DFT results

Calculations on a Hf atom (bonded to 4 N, and to C of the surface) of intact adsorbed Hf(NMe2)4 on clean 4H-SiC(112̄0) surface (coverage 0.93 per nm²) with r²SCAN ΔSCF on r²SCAN+rVV10 geometries (remark: not checked against measurements; partly dissociated, with a bond stretched by over 18%; less sure for a transition metal in a compound) yield an initial-state Hf 4f7/2 CLS referenced to Hf bonded to 4 N in Hf(NMe2)4 vapor of 3.82 eV.